We ran PBEsol+D3(BJ) on BeZnI4 (space group #23) (remark: doubtful: it includes the strain energy of another functional's geometry) and found that its heat of formation is -0.86 eV per atom.

When In3Al2NAs4 (space group #44) is calculated with DFT-PBEsol, the heat of formation is -0.29 eV per atom.

We ran DFT (r2SCAN) on Ti3Cu4Sn2 (space group #189) and found that its heat of formation is -0.14 eV per atom.

We ran PET-OMat-S (machine-learned potential) on Heusler TiRu2Al and found that its heat of formation is -0.74 eV per atom.

We ran DFT (r2SCAN) on TiOs2Pb (space group #225) and found that its heat of formation is 0.13 eV per atom.

When Hf3TeS2H3Br3 (space group Cm) is calculated with rVV10, the heat of formation is -1.20 eV per atom.

When ordered Mg0.2Cd0.8S (space group #44) is calculated with DFT (LDA) (remark: doubtful: it includes the strain energy of another functional's geometry), the heat of formation is -0.84 eV per atom.

When CdInAsTe (space group #160) is calculated with SCAN+rVV10, the heat of formation is -0.33 eV per atom.

We ran DFT (r2SCAN) on ordered Ba0.5Ca0.5LiZn (space group #164) and found that its heat of formation is -0.10 eV per atom.

When Sr2TeBr2 (space group #166) is calculated with MACE-MPA-0+D3(BJ) (machine-learned potential), the heat of formation is -2.14 eV per atom.

When TaNb3VN5 (space group #156) is calculated with WC (remark: doubtful: it includes the strain energy of another functional's geometry), the heat of formation is -1.33 eV per atom.

When CrSn2 (space group #139) is calculated with optB88-vdW, the heat of formation is 0.42 eV per atom.

We ran rVV10 on Ta2NbTiS8 (space group #25) and found that its heat of formation is -1.19 eV per atom.

We ran DFT (r2SCAN) on Mg2Nb2Zr (space group #139) and found that its heat of formation is 0.16 eV per atom.

We ran PET-MAD-S 1.6 (machine-learned potential) on KLaBaF6 (space group #143) (remark: doubtful) and found that its heat of formation is -4.12 eV per atom.

When perovskite YRuO3 is calculated with MS-PBEl (remark: doubtful: it includes the strain energy of another functional's geometry), the heat of formation is -2.15 eV per atom.